Li2Ba2ZrSe3S2 (C2/m) | rSCAN (remark: doubtful: it includes the strain energy of another functional's geometry) | energy relative to the composition-weighted average of Li2Ba2ZrS5 and Li2Ba2ZrSe5 in their C2/m forms: 15.31 meV/atom